Simulation summary

| crystal | system | method | remark | one-third of the trace of the ¹⁷O hyperfine tensor [MHz] | smallest-magnitude ¹⁷O A-tensor principal component [MHz] | intermediate-magnitude principal value of the ¹⁷O hyperfine tensor [MHz] | ¹⁷O hyperfine principal value (largest in magnitude) [MHz] |
|---|---|---|---|---|---|---|---|
| InGaZnO4 with an amorphous structure | O atom (neighbours Zn at 1.97 Å (which has 5 O), In at 2.17 Å (4 O), In at 2.17 Å (5 O), In at 2.21 Å (5 O); 3.07 Å from the defect) at an O vacancy (charge +1; the missing O was bonded to 2 In, 1 Ga and 1 Zn; nearest metals In at 2.1 Å, In at 2.2 Å, Ga at 2.4 Å, Zn at 2.5 Å and In at 3.2 Å) | r2SCAN | not checked against measurements; a learned potential made the glass; this form is never the stable one in HSE06 | -78.0 | -64.0 | -64.0 | -105 |